Simulation summary

When As2 Eu1 La1 Pd2 (P-3m1) is calculated with DFT (r2SCAN), the quadrupole coupling size (Eu) is 51.6 MHz, the highest NQR line (Eu) is 15.4 MHz, the field gradient Vzz (As) is -9.63 ×10²¹ V/m², the field gradient's asymmetry (As) is 0.01, the quadrupole coupling size (As) is 72.4 MHz and the highest NQR line (As) is 36.2 MHz.
We ran DFT (r2SCAN) on Cu1 F6 Sr1 (R-3m) and found that its quadrupole coupling size (Cu) is 1.78 MHz, its highest NQR line (Cu) is 1.01 MHz, its field gradient Vzz (F) is 22.1 ×10²¹ V/m² and its field gradient's asymmetry (F) is 0.23.
When Cs2 Li1 Nb1 Te4 (Fddd) is calculated with r2SCAN+rVV10, the quadrupole coupling size (Li) is 0.055 MHz, the highest NQR line (Li) is 0.028 MHz, the field gradient Vzz (Nb) is -1.40 ×10²¹ V/m², the field gradient's asymmetry (Nb) is 0.74, the quadrupole coupling size (Nb) is 10.9 MHz and the highest NQR line (Nb) is 1.73 MHz.
When SrMgIrZn (R3m) is calculated with DFT (r2SCAN), the quadrupole coupling size (Mg) is 11.6 MHz, the highest NQR line (Mg) is 3.49 MHz, the field gradient Vzz (Zn) is 8.49 ×10²¹ V/m², the field gradient's asymmetry (Zn) is 0.00, the quadrupole coupling size (Zn) is 25.0 MHz and the highest NQR line (Zn) is 7.51 MHz.
We ran DFT (r2SCAN) on bismuth pyrotitanate (C2/m) and found that its quadrupole coupling size (Ti) is 10.9 MHz and its highest NQR line (Ti) is 2.33 MHz.
When Ag1 Au1 Ga1 Mn1 (P-4m2) is calculated with DFT (r2SCAN), the quadrupole coupling size (Ga) is 7.57 MHz and the highest NQR line (Ga) is 3.79 MHz.
We ran DFT (r2SCAN) on Ag4 Ca2 Ga1 Zn3 (P-4m2) and found that its quadrupole coupling size (Ga) is 18.8 MHz and its highest NQR line (Ga) is 9.42 MHz.
When Cu2 O3 Sr1 (Cmmm) is calculated with DFT (r2SCAN), the quadrupole coupling size (Cu) is 13.5 MHz and the highest NQR line (Cu) is 7.15 MHz.
When Ca1 Pd1 Sr2 (Cmcm) is calculated with DFT (r2SCAN), the quadrupole coupling size (Ca) is 2.10 MHz, the highest NQR line (Ca) is 0.449 MHz, the field gradient Vzz (Pd) is -4.29 ×10²¹ V/m², the field gradient's asymmetry (Pd) is 0.73, the quadrupole coupling size (Pd) is 68.5 MHz and the highest NQR line (Pd) is 19.0 MHz.
We ran DFT (r2SCAN) on PdAu6In2 (C2/m) and found that its quadrupole coupling size (In) is 38.0 MHz and its highest NQR line (In) is 6.25 MHz.
When Cd1 Cu1 F6 Rb1 (Imma) is calculated with DFT (r2SCAN), the quadrupole coupling size (Cu) is 30.3 MHz, the highest NQR line (Cu) is 15.2 MHz, the field gradient Vzz (Cd) is 11.2 ×10²¹ V/m² and the field gradient's asymmetry (Cd) is 0.85.
When C3 Cr2 Nb2 (C2/m) is calculated with DFT (r2SCAN), the quadrupole coupling size (Cr) is 14.1 MHz and the highest NQR line (Cr) is 7.16 MHz.